We ran r²SCAN+rVV10 with HSE06 band edges on 1L-SnS₂/1L-WSeS (remark: this method failed a lab check: barrier for holes) and found that its band offset VBM(bottom layer) − VBM(top layer) is 1.46 eV.

When orthorhombic SrRuO₃ (101)/cubic TbN (100) is calculated with r²SCAN+rVV10, the smallest cross-interface atomic separation is 2.17 angstrom and the interface dipole is 1.44 eV.

When cubic Ca₆TiO₈ in Fm3̄m is calculated with DFT (r2SCAN), the in-plane strain for the best match to the Ge(001) substrate without symmetry breaking is 14.8 %, the epitaxial strain on Ge(001) (best simple symmetry-preserving lattice match) is 14.8 % and the misfit strain for the best simple lattice match to Ge(001) is 14.8 %.

When P-62m Pd2Si(10-10) on F-43m ZnSe(110) is calculated with r²SCAN+rVV10, the smallest cross-interface atomic separation is 2.38 angstrom and the interface dipole is -0.0868 eV.

We ran r²SCAN+rVV10 on cubic CoSi (111)/hexagonal AlN (0001)A (remark: this method failed a lab check: work of separation) and found that its ideal work of separation is 4.25 J m⁻².

We ran r²SCAN+rVV10 on the W (110)/ZrSiO₄ (101) interface (remark: this method failed a lab check: a work of adhesion's change between two substrates) and found that its ideal work of separation is 1.76 J m⁻², its work of adhesion (capped at twice the metal surface energy) is 1.76 J m⁻² and its contact angle is 123 degrees.

When the 1L-InSe/ZrSiSe interface is calculated with r²SCAN+rVV10, the unrelaxed separation energy per unit area is 0.283 J m⁻², the height of the monolayer above the substrate surface is 3.24 angstrom, the contact work function is 4.87 eV and the VL shift on addition of the two-dimensional layer is 0.0155 eV.

When cubic PdCu₃ (111)/rhombohedral InSe (0001) is calculated with r²SCAN+rVV10, the smallest cross-interface atomic separation is 2.44 angstrom and the interface dipole is 0.362 eV.

We ran r²SCAN+rVV10 on Im-3m Ta(110) on Im-3m Na(110), fit 2 and found that its ideal work of separation is 1.44 J m⁻², its smallest cross-interface atomic separation is 3.07 angstrom and its V_CPD is 1.99 eV.

We ran r²SCAN+rVV10 with HSE06 band edges on orthorhombic Ni₂Si (100)/monoclinic SrSiO₃ (100), lattice match 2 (remark: this method failed a lab check: a barrier's change between two metals on one substrate) and found that its Schottky barrier to the conduction band is 2.53 eV and its Schottky barrier to the valence band is 3.93 eV.

We ran r²SCAN+rVV10 with HSE06 band edges on Pnma Sr2Sn(100) on P63mc ZnO(10-10) and found that its band offset VBM(film) − VBM(substrate) is 2.94 eV and its band offset CBM(film) − CBM(substrate) is 0.951 eV.

We ran r²SCAN+rVV10 with HSE06 band edges on the cubic K₂SnCl₆ (110)/cubic TiPtGe (110) interface and found that its band offset VBM(film) − VBM(substrate) is -3.08 eV and its band offset CBM(film) − CBM(substrate) is -0.887 eV.